Simulation summary

Within PBEsol+SOC, a Bi_Pb center in AgPb2ClBr4 (C2/m) (1 in 6) (remark: doubtful: the moment doesn't fit the electron count, so bands are partly filled on this k-mesh) is found to have a net spin moment of the cell of 0.846 μB, a largest spin moment on one atom of 0.346 μB and a largest orbital moment on one atom, in size of 0.177 μB.

Within HSE, the (010) surface of Sc3SiTe2 (C2/m) (18.0 Å film) is found to have a computed band gap of 0.0 eV.

Within HSE, the (100) surface of TaTi2Si3 (P2/m) (5.6 Å film) is found to have a computed band gap of 0.0 eV.

A Sr_La center in LaGa2Al2 (I4/mmm) (1 in 9) was studied in r²SCAN+SOC, where its density of states within about 0.4 eV of the Fermi level equals 0.411 states/eV per atom.

Within Stillinger-Weber (force field), Cd9Se3Te5S (P31m) (middle pair) is found to have an interaction energy of the pair (negative for attraction) of -0.071 eV.

Within rMS-RPBEl, an Al_Zn center (site 1 of 2) in β-zinc diphosphide (1 in 8) (remark: doubtful: it includes the strain energy of another functional's geometry) is found to have a substitution energy of 0.3 eV.

Within vdW-DF-cx, the (11-20) surface of Hf2ZrN2 (R3m) (9.6 Å film) is found to have a density of states within about 0.2 eV of the Fermi level of 0.653 states/eV per atom.

Within LDA (VWN), a v_Na (q = 0) center in NaCaCoH6 (F-43m) (36-atom cell) is found to have a net spin moment of the cell of 1 μB and a largest spin moment on one atom of 0.260 μB.

Within HSE12, the (010) surface of HfPd6Zn5 (Cmmm) (18.1 Å film) is found to have a density of states within about 0.2 eV of the Fermi level of 0.314 states/eV per atom.

Within r²SCAN, a Pb_Tl center in Pd2TlSe3 (P-3m1) (1 in 6) is found to have a lattice constant a of 7.435 Å and a mean distance from the doped site to its 6 nearest neighbours of 3.095 Å.

Within LDA, a Sb_Te center in ordered PbS0.5Se0.25Te0.25 (P4mm) (1 in 4) is found to have a computed widest gap near the Fermi level of 0.222 eV and a computed gap between filled and empty levels of 0.000 eV.

Within HSE, Cs4PbGe3Sb4 (Cm) is found to have a mean distance from Ge to its 3 nearest neighbours of 2.783 Å and a mean distance from Pb to its 3 nearest neighbours of 2.955 Å.